TS1 for Ge–O cleavage by HF in the GeO2 cluster model Ge(OGeH3)2(OH)-OGeH3 in aqueous solution, 3 further explicit waters, etchant at 1 mol/L, associative path; at this point: Ge-F forms by ωB97M-V/SMD//B3LYP-D4 → bond order (Wiberg) of the Ge–O linkage to the departing fragment 0.75, net atomic charge of the germanium centre from intrinsic atomic orbitals 1.72 e, IAO partial charge of the leaving oxygen atom -0.91 e, Ge-F Wiberg bond order (forming bond) 0.14